formula	case	method	remark	local cation–anion polar displacement normal to the interface at cation plane 1 [Å]	local cation–anion polar displacement normal to the interface at cation plane 2 [Å]	local cation–anion polar displacement normal to the interface at cation plane 3 [Å]	local cation–anion polar displacement normal to the interface at cation plane 4 [Å]	local cation–anion polar displacement normal to the interface at cation plane 5 [Å]	local cation–anion polar displacement normal to the interface at cation plane 6 [Å]
wurtzite Al₀.₆₇Sc₀.₃₃N(0001) film sandwiched between two Pt(111) electrodes under short-circuit boundary conditions	8 cation planes thick, ordered alloy with zigzag chains of the rarer cation, fcc Pt strained to fit the film, abrupt single-domain model, with Hf in place of all the outermost cations at its top interface, polarized toward the top interface, planes counted from the interface that the polarization points away from	r²SCAN+rVV10	not checked against measurements	0.41	0.48	0.48	0.48	0.48	0.46